DFT results

[PBEsol] BaO6SrW2 (P4/mmm): density = 8.914 g/cm^3, avg. NN distance r_NN = 2.159 Å, cell length a = 4.000 Å, c lattice constant = 8.019 Å, average W-site bond length (6 nearest neighbors) = 2.002 Å
[PBEsol] WMoO6 (Pmm2), +0.75% uniaxial strain along [001]: calculated E_g^dir = 0.635 eV